Crystal	Symmetry	System	Method	Mean atomic volume [Å3/atom]
HfTi2VO8	Imm2, No. 44	-	PBEsol	10.7
Si7C4Ge3	Imm2, No. 44	(001) biaxial strain, ε = -3.6%	LDA	12.9